HSE06+D3(BJ) gives a nanosheet of SnHgSe2 (2L, parallel, top-layer Se over bottom-layer Sn) (remark: doubtful) an ionisation energy of 4.32 eV. DFT (r2SCAN) gives a nanosheet of CaMgSbI (double layer, interlayer rotation 180°, I–I eclipsed across the interface) an ionisation energy of 5.43 eV. rev-vdW-DF2 predicts that a nanosheet of Ga2TeSe (2L, θ = 180°, Se atop Ga) (remark: doubtful) has an ionisation energy of 4.99 eV. r2SCAN+D3(BJ) gives a nanosheet of GaTeSiAs (2L, θ = 180°, Te atop Si) (remark: doubtful) an ionisation energy of 5.54 eV. HSE06+D3(BJ) predicts that a nanosheet of ZnSnO3 (bilayer, 180° twist, O above subsurface O) (remark: doubtful) has an ionisation energy of 6.23 eV. HSE06+D3(BJ) gives a nanosheet of InGaSe2 (180°-twisted bilayer with Se in the hollow position) (remark: doubtful) an ionisation energy of 5.83 eV. HSE03 predicts that a nanosheet of NbS2H has an ionisation energy of 7.09 eV. HSE06+D3 predicts that a nanosheet of Po2Bi2S (parallel bilayer, Po-on-Po stacking) has an ionisation energy of 5.09 eV.